DFT results

Compound	Symmetry	System	Theory	Remark	Result
hexagonal lanthanum(III) oxide	-	Ge(La)-Y(La), q = 0, S = 1/2, approximate Cs symmetry	PBEsol on HSE06 geometries	this charge is never the stable one	net spin on all the Ge atoms 0.39 electrons; net spin on all the La atoms 0.08 electrons; net spin on all the O atoms 0.52 electrons; net spin on all the Y atoms 0.01 electrons
germanium	-	Mg(Ge) defect, at the experimental lattice constants, -1 charge state, spin-1/2, near-Cs symmetry	PBEsol on HSE06 geometries	not fully relaxed; probably depends on the cell's size; sensitive to the k-mesh	net spin on all the Ge atoms 0.95 electrons; net spin on all the Mg atoms 0.05 electrons
cubic Y2O3	Ia-3	Ge on Y's site next to N on O's site, charge +1, spin 1/2, on the Y site with 6 O at a mean 2.28 Å, about C1 symmetry	hybrid DFT (HSE06)	-	net spin on all the Ge atoms -0.01 electrons; net spin on all the N atoms 0.87 electrons; net spin on all the O atoms 0.14 electrons; net spin on all the Y atoms 0.01 electrons